Calculated properties

AlGa10Hf4Zn in P4mm | r2SCAN | enthalpy of formation -0.40 eV per atom
Ba2Sr in I4/mmm | r2SCAN | enthalpy of formation -0.02 eV per atom
Ga2RuSc in Fm-3m | r2SCAN | enthalpy of formation -0.56 eV per atom
CsF6O6Sc3Se2 in P-3m1 | r2SCAN | enthalpy of formation -2.97 eV per atom